Calculated properties

1. P substituting for Ni at the coincidence interface of Pnma NiSi(010) with two sheets of graphene, one solute atom per 1.13 nm², matched at 4:21 surface cells, rotated by 12.6°, graphene strained by 2.4% and 1%: rev-vdW-DF2 (remark: the same calculation in r2SCAN missed its lab check; an idealized interface, with no sites tried inside the graphene) Rice-Wang embrittlement energy per solute atom, signed negative for embrittlers and positive for cohesion enhancers, solute ending up on the NiSi fracture surface -0.70 eV
2. clean (110) surface of tantalum, C atom (in C3H7O; bonded to 3 H and C; one of 2 alike) of reacted iPrOH (split into C3H7O (on Ta) and H (on Ta)), areal coverage of 0.81 per square nanometer: PBEsol ΔSCF on r²SCAN+rVV10 geometries (remark: other products may be lower) C 1s binding energy (referenced to the Fermi level, calibrated to one measured line) 284.81 eV
3. clean (0001)-oriented α-Al2O3 surface, O atom (bonded to C, and to Al of the surface) of intact adsorbed HCHO, areal coverage of 0.73 per square nanometer: r²SCAN+rVV10 bond distance R(O–C) 1.36 Å, O–Al bond length to the surface 1.75 Å, height relative to the topmost heavy atom of the surface before adsorption 2.0 Å
4. fluorinated monoclinic HfO2(-111) with 18.3 × 10¹⁴ F atoms/cm², one impact of a neutral 50 eV Ne atom, perpendicular impact on a slab at 0 K, lateral offsets of 1.14 Å from F lying 1.0 Å above the uppermost host atom and 1.30 Å from Hf lying 0.5 Å below it, depth positive below that atom: r²SCAN molecular dynamics (remark: one trajectory, not a mean) potential energy change at 0.6 fs 0.00 eV, potential energy change at 3.6 fs 0.16 eV, potential energy change at 6.6 fs 2.01 eV, potential energy change at 9.7 fs 8.19 eV, potential energy change at 13.1 fs 5.74 eV, potential energy change at 16.5 fs 9.06 eV
5. zinc oxide ZnO, substitutional magnesium impurity at the zinc site next to a substitutional silicon impurity at the zinc site, charge +2, Cs symmetry, local vibrational mode: the 3rd highest of 9 found about its light atoms: HSE06 at r²SCAN's lattice (remark: its lab check passed, but had no case like this; further local modes may be missing) ω_harm 838 cm⁻¹
6. bond scission of adsorbed SiF3N(CH3)2 that gives N(CH3)2* and SiF3* on the Si-terminated (110) surface of Mo5Si3: harmonic transition-state theory on rev-vdW-DF2 (remark: this method missed its lab check on barriers; DFT didn't follow the whole path) decadic logarithm of the forward rate coefficient in s⁻¹ at 200 °C 7.5, decadic logarithm of the forward rate coefficient in s⁻¹ at 300 °C 8.1, decadic logarithm of the forward rate coefficient in s⁻¹ at 400 °C 8.5, log10 of the reverse rate coefficient in s⁻¹ per surface site at 300 °C, for unit coverages of the reacting species -0.1, log10 of the probability of reaction per surface impingement from the gas at 300 °C -4.7
7. amorphous InZnO_x (In/Zn = 2/1), O atom (bonded to 1 In and 3 Zn; 2.74 Å from the defect) at interstitial H (charge -1; as a hydroxyl; nearest metals Zn at 2.4 Å, In at 2.5 Å, Zn at 2.8 Å, Zn at 2.8 Å and Zn at 2.9 Å): r2SCAN meta-GGA (remark: such values missed their lab check; a learned potential made the glass; it may ionize in a larger cell; metals trap two of the electrons, and in HSE06 such forms are almost never as stable as charge +1; includes a lasting rearrangement of the glass) ¹⁷O quadrupolar coupling constant C_Q 2.70 MHz, quadrupolar asymmetry 0.28
8. reaction SiH3CH3* → CH3* + SiH3* on Si-terminated TaSi2(10-12) precovered with 7.9 CH3 per nm², periodic surface cell of 1.53 square nanometres: RPBE//rev-vdW-DF2 (remark: the layer has a lower arrangement that the search missed; the barrier may be too high, as the path starts above the reactants' lowest state; the surface itself rearranges; counts from the reactant's rearranged layer; the top may be too high, as its layer is in a higher form than the reactant's; the clean surface's value is doubtful; further bonds break past the saddle) transition-state destabilisation relative to the clean surface, both energies referenced to the gas (positive = less stable) 2.15 eV
9. elementary step Ir(CH2CHCH2)3* → Ir(CH2CHCH2)2* + CH2CHCH2* over Ir(111) in the presence of 5.6 preadsorbed CO species per nm², periodic surface cell of 1.61 square nanometres: rev-vdW-DF2 (remark: this method missed its lab check on clean surfaces' barriers; the barrier may be too high, as the path starts above the reactants' lowest state; any barrier to entering the layer is left out; no saddle was found on the path) top of the proposed energy profile, with the gas-phase reactant as the zero of energy -0.62 eV
10. a Mo vacancy near the interface of amorphous HfO2 on monolayer MoS2, 3.1 Å into the monolayer MoS2 from interface 2, at a site bonded to 6 S: HISS (remark: one site in one model; a metastable level in HSE06; the carrier is trapped on other atoms nearby; not converged with the cell's size; the same calculation in HSE06 missed its lab check) +1/0 transition energy above the valence-band top of single-layer MoS2 1.33 eV
11. hydroxyl-covered anatase TiO2(001) with a terminal OH density of 4.7 × 10¹⁴ cm⁻², surface Ti atom (bonded to 6 O; 1.5 Å below the adsorbate-free surface's top heavy atom) beside the adsorbed product of the step O-H* + Ti(OMe)4 → O-Ti(OMe)3* + MeOH, areal coverage of 0.78 per square nanometer: PBEsol ΔSCF on r²SCAN+rVV10 geometries (remark: its lab check passed, but had no case like this; the real surface's full reconstruction is left out; the product may have lower forms; less sure, as electrons probably drifted into a level that the hole pulls down; less sure for a transition metal in a compound) ΔBE(Ti 2p3/2) vs. the substrate peak 0.03 eV
12. Al(N(CH3)2)3Cl adsorbed on Al-terminated Ni2Al3(10-11): r²SCAN+rVV10//rev-vdW-DF2 (remark: the same calculation in rev-vdW-DF2 missed its lab check) formation energy referenced to solid Al and gas-phase CH4, NH3, HCl and H2 0.49 eV